First-principles data

r2SCAN+U run on Li8FeO6 (P-1) finished: calculated electronic band gap = 1.00 eV
r2SCAN+U run on Cu₃MgFe₂O₈ (R3̄m, rhombohedral) finished: calculated electronic band gap = 0.00 eV
HSE06 hybrid DFT run on C₃H₅N₃O₄S (P1̄, triclinic) finished: calculated electronic band gap = 6.06 eV
HSE06 hybrid DFT run on Ca₂PdPt₄Sn₃ (P4̄m2, tetragonal) finished: calculated electronic band gap = 0.00 eV
HSE06 hybrid DFT run on K₂Mg₃Cl₈ (C2/m, monoclinic) finished: calculated electronic band gap = 6.47 eV
HSE06 hybrid DFT run on TlCr₃S₅ (C2/m, monoclinic) finished: calculated electronic band gap = 1.63 eV
HSE06 hybrid DFT run on SrCuF₅ (C2/c, monoclinic) finished: calculated electronic band gap = 3.48 eV
HSE06 hybrid DFT run on Tl2Ta2(HP5O16)(PO4)2 (P21/m) finished: calculated electronic band gap = 4.30 eV
HSE06 hybrid DFT run on Cs2VTe2Se (C2/m) finished: calculated electronic band gap = 1.76 eV
HSE06 hybrid DFT run on C7H14AgF3O3S4Si (P21) finished: calculated electronic band gap = 4.71 eV
HSE06 hybrid DFT run on NaTlPu₂Cl₈ (P2/m, monoclinic) finished: calculated electronic band gap = 3.38 eV
HSE06 hybrid DFT run on Cs4PbGe3Cl12 (Im-3m) finished: calculated electronic band gap = 1.60 eV
HSE06 hybrid DFT run on CeBrCl₂ (P2₁/m, monoclinic) finished: calculated electronic band gap = 4.62 eV
HSE06 hybrid DFT run on Rh₂PdPt (P4mm, tetragonal) finished: calculated electronic band gap = 0.00 eV
r2SCAN meta-GGA run on Mg₆Ag₂Al (Immm, orthorhombic) finished: calculated electronic band gap = 0.00 eV
HSE06 hybrid DFT run on CuCoRhS4 (P4122) finished: calculated electronic band gap = 0.00 eV